Calculated properties

the reaction PF* → F* + P* on Rh(211) by RPBE//rev-vdW-DF2 → activation barrier from the adsorbed reactant 0.99 eV